We ran DFT (PBEsol) on Sr4BiMoH4 (space group No. 65) (remark: doubtful: the cell and its end members may not have kept one structure) and found that its energy of mixing from Sr2BiH2 and Sr2MoH2 in the I4/mmm structure is -19.03 meV/atom.